Simulation summary

## ordered ScSbSe$_{0.5}$Te$_{2.5}$ (#8), 2D form, 2 layers thick
PBE+D3(BJ) results
average nearest-neighbor distance: 2.878 Å
vertical distance between the top and bottom atoms: 17.65 Å
average interlayer spacing: 10.30 Å

## Cs$_{3}$BiSbBr$_{9}$ (#156)
SevenNet-l3i5 (machine-learned potential) results
E$_{f}$: -1.33 eV/atom